First-principles data

1. Br5 Cs1 Ge2 (space group #8): HSE06+D3 volume 32.8 Å³/atom
2. O2 Te1 (space group #88): DD-r²SCANH with spin-orbit coupling computed band gap 4.65 eV; vs measured: O2 Te1 (α, P41212): optical gap = 3.75 eV
3. Ca2 Sb2 Sr1 (space group #164): an optimally tuned hybrid (PBE-based) tuned share of exact exchange at short range 34.6 %, spread of the Wannier function that it's tuned on 4.03 Å²
4. Na1 Se1 Tl1 (space group #129): r²SCAN, of the electrons alone, at long wavelengths refractive index 2.723, birefringence 0.142